Simulation summary

A W_Hf center (14-fold site) in Hf4NiGe4 [C2/m] (1 in 12) was studied in PET-OMAD-S (machine-learned potential), where its ΔE_sub equals 2.26 eV.
Within SevenNet-l3i5 (machine-learned potential), an Au_Pt center (6-fold site) in Ba3Pt7Ga2 [C2/m] (1 in 21) is found to have a ΔE_sub of 0.12 eV.
Ni substituting for Pt in a sheet of PtPdTe3S (1 in 4) was studied in MACE-MPA-0 (machine-learned potential) (remark: doubtful: it includes the strain energy of another functional's geometry), where its ΔE_sub equals 0.50 eV.
Within DFT-r2SCAN, a Cd_Au center (next to 4 Al, 1 Au and 5 Mn) in Mn2Au3Al [P4mm] (1 in 12) is found to have a ΔE_sub of 1.18 eV.